Calculated properties

We ran r2SCAN-D4/SMD//B3LYP-D4 on SiGe cluster model Si(GeH3)F2-H undergoing Si-H oxidation by H2O2 in water (3 further explicit waters, etchant at 1 mol/L, multistep oxidation) (remark: this method missed its lab check) and found that its complexation free energy at 25 °C (reactant complex minus separated reactants) is 24.8 kJ/mol, its Gibbs free energy of the first transition state (Si-O bond formation and H transfer) relative to the separated reactants at 25 °C is 24.6 kJ/mol, its Gibbs free energy of the intermediate (adduct) relative to the separated reactants at 25 °C is 21.0 kJ/mol, its ΔG‡ of TS2 for H transfer with O–H formation, Si–H cleavage and O–O cleavage at 25 °C, measured from the separated reactants is 31.8 kJ/mol and its relative Gibbs energy of the post-reaction complex (25 °C, separated reactants as zero) is -441.8 kJ/mol.
We ran PBE0-D3(BJ)/SMD//B3LYP-D4 on HF2⁻-induced Si–O bond scission in Si(CH3)2(OH)–OSi(OH)3 (low-k OSG cluster model) in aqueous solution (3 further explicit waters, etchant at 1 mol/L, direct path with no adduct) (remark: this method missed its lab check) and found that its complexation free energy at 25 °C (reactant complex minus separated reactants) is -3.6 kJ/mol, its Gibbs energy of activation Δ‡G at 25 °C referenced to the separated reactants (Si–F bond making, Si–O bond breaking, hydrogen transfer) is 86.1 kJ/mol and its relative Gibbs energy of the post-reaction complex (25 °C, separated reactants as zero) is 4.2 kJ/mol.
We ran ωB97M-V/C-PCM//B3LYP-D4 on H2O2-mediated Si–O bond scission in the SiO2 model cluster Si(OSiH3)2F-OSiH3 in water without cleavage of the etchant's O–O bond (3 further explicit waters, etchant at 1 mol/L, associative path) (remark: this method missed its lab check) and found that its complexation free energy at 25 °C (reactant complex minus separated reactants) is 31.3 kJ/mol, its ΔG(INT1, adduct) at 25 °C relative to separated reactants is 71.2 kJ/mol, its Gibbs free energy of the second transition state (H transfer) relative to the separated reactants at 25 °C is 80.7 kJ/mol, its G(INT2, adduct) − G(separated reactants) at 25 °C is 80.9 kJ/mol, its Gibbs free energy of TS3 (Si-O bond cleavage) relative to the separated reactants at 25 °C is 79.8 kJ/mol and its relative Gibbs energy of the post-reaction complex (25 °C, separated reactants as zero) is 62.5 kJ/mol.
We ran r2SCAN-D4/SMD//B3LYP-D4 on the aqueous cleavage of the Si-N bond of Si(NH2)3-NHSiH3 (a cluster model of silicon nitride) by HF with H3PO4 (3 further explicit waters, etchant at 1 mol/L, its parts already together, associative path) (remark: this method missed its lab check) and found that its complexation free energy at 25 °C (reactant complex minus separated reactants) is -24.5 kJ/mol, its ΔG(INT1, adduct) at 25 °C relative to separated reactants is -91.4 kJ/mol, its G(INT2, adduct) − G(separated reactants) at 25 °C is -84.8 kJ/mol, its Gibbs free energy of TS3 (Si-O bond formation) relative to the separated reactants at 25 °C is -57.3 kJ/mol, its relative free energy ΔG of the adduct INT3 at 25 °C with the separated reactants as reference is -102.5 kJ/mol and its Gibbs free energy change from the separated reactants to the fourth intermediate (an adduct) at 25 °C is -134.9 kJ/mol.